Calculated properties

According to vdW-DF, CsKS (R-3m, no. 166) has a mean electron effective mass of 0.36 m_e.
According to DFT-r2SCAN, Ga7P2N2Sb3 (R3m) has a volume of 21 Å³/atom.
At the DFT-HSE06 level, HfRu2P2 (I4/mmm, no. 139) shows a volume of 14 Å³/atom.
At the SOGGA level, NiSn (P6_3/mmc, no. 194) shows a lowest optical phonon at the zone centre (negative if imaginary) of 143.1 cm⁻¹.